First-principles data

Q: What does r2SCAN molecular dynamics give for a recoiling Si atom in silicon (Si) in Fd-3m (PKA coordinated by 4 Si, 144-atom supercell, 0 K, recoil direction [-0.46 -1 -0.53], 60° from the direction to a bonded neighbor, impact parameter 0.8 Å with the Si atom 4.4 Å ahead, single trajectory, PKA energy 13.1 eV)?
A: The PKA displacement at t = 37.62 fs is 2.76 Å and the PKA displacement at t = 55.17 fs is 3.30 Å.